First-principles data

NiRe$_2$O$_8$ (nickel(II) perrhenate) [C2/m], (001) facet, O-terminated, with Re beneath | r2SCAN+U+rVV10 | cleavage energy E$_{cl}$ 29.3 meV Å⁻² | mean in-plane tensile surface stress 0.2 N/m
Ba2YGaTe5 [Cmc21], Te vacancy, site 4a at 0 0.5 0.92 | r2SCAN+rVV10 with HSE06 band edges (remark: further charges may be stable) | ZPL position for electron capture by a center of charge +2 0.59 eV | relaxation energy E$_{rel}$ (electron capture, initial charge +2) 0.40 eV | average phonon energy for electron capture in charge state +2 10 meV | Huang–Rhys factor (lower bound) for electron capture in the +2 charge state 39.6 | classical nonradiative multiphonon (NMP) barrier for electron capture in charge state +2 0.02 eV
K7BaY2B15O30 [R32], Be on B's site, site 9d at 0.75 0 0 | r2SCAN with HSE06 band edges (remark: further charges may be stable) | no. of unpaired e⁻ (charge 0) 1 | no. of unpaired e⁻ (charge -1) 0.00
cadmium zinc selenide CdZn$_4$Se$_5$ [R3m], selenium on the zinc site ($\mathrm{Se_{Zn}}$), site 3a at 0 0 0.8 | r2SCAN with HSE06 band edges (remark: further charges may be stable) | no. of unpaired e⁻ (charge +1) 1 | no. of unpaired e⁻ (charge 0) 0.00 | no. of unpaired e⁻ (charge -2) 0.00
BiSiSe$_3$ [R$\bar{3}$], iodine at the selenium position ($\mathrm{I_{Se}}$), in the growth that favours it most | r2SCAN+rVV10 with HSE06 band edges (remark: further charges may be stable) | formation energy in the +1 charge state with the Fermi level at the valence band maximum 0.50 eV | formation energy in the -1 charge state with the Fermi level at the valence band maximum 2.43 eV
BP$_{0.375}$N$_{0.625}$ [P6$_3$/mmc], random solid solution | r2SCAN+rVV10 (remark: The cell didn't keep the structure that is given, since its atoms moved up to 1.5 Å from their sites, the atoms of one kind of site moved 0.48 Å together and it was strained by 20%, so its values are those of a distorted form) | heat of formation -0.66 eV per atom
zinc-blende MgSe [F-43m], N on Se's site | r2SCAN+rVV10 with HSE06 band edges (remark: further charges may be stable) | no. of unpaired e⁻ (charge 0) 1 | no. of unpaired e⁻ (charge -1) 0.00
ScTaO$_4$ (scandium orthotantalate) [Pnc2], (010) facet, O-terminated, with O and ScTa beneath | DFT-r2SCAN | outward displacement of the outermost O atoms relative to the slab centre -0.05 Å
m-zirconium oxide, titanium–germanium defect pair ($\mathrm{Ti_{Zr}}$–$\mathrm{Ge_{Zr}}$) | PBE0 | binding energy E$_b$ ($\mathrm{Ge_{Zr}}^{1+}$ + $\mathrm{Ti_{Zr}}^{0}$ ⇌ ($\mathrm{Ge_{Zr}}$–$\mathrm{Ti_{Zr}}$)$^{1+}$, isolated defects minus complex) 0.36 eV | binding energy E$_b$ ($\mathrm{Ge_{Zr}}^{0}$ + $\mathrm{Ti_{Zr}}^{0}$ ⇌ ($\mathrm{Ge_{Zr}}$–$\mathrm{Ti_{Zr}}$)$^{0}$, isolated defects minus complex) 0.22 eV | binding energy E$_b$ ($\mathrm{Ge_{Zr}}^{2-}$ + $\mathrm{Ti_{Zr}}^{0}$ ⇌ ($\mathrm{Ge_{Zr}}$–$\mathrm{Ti_{Zr}}$)$^{2-}$, isolated defects minus complex) 0.22 eV | binding energy E$_b$ ($\mathrm{Ge_{Zr}}^{2-}$ + $\mathrm{Ti_{Zr}}^{1-}$ ⇌ ($\mathrm{Ge_{Zr}}$–$\mathrm{Ti_{Zr}}$)$^{3-}$, isolated defects minus complex) -0.14 eV
BeGeAsP [Cc], (010) facet, GeAs-terminated, with BeP beneath, from the bulk band edges | DFT-HSE06 | electron affinity χ 4.11 eV
Zn8Se7S [F-43m], Fe on Zn's site, site 16e at 0.62 0.62 0.62 | r2SCAN with HSE06 band edges | (1+/0) thermodynamic transition level above the valence band edge 0.71 eV | donor ionization energy (1+/0) 1.76 eV | acceptor ionization energy (0/1−) 2.37 eV | (0/1−) thermodynamic transition level below the conduction band edge 0.10 eV
NaOsOCl$_4$ [C2/m] | r2SCAN+rVV10 | layer exfoliation energy 14.9 meV Å⁻² | E$_{exfol}$/atom 53 meV atom⁻¹ | ionisation energy of the monolayer 6.91 eV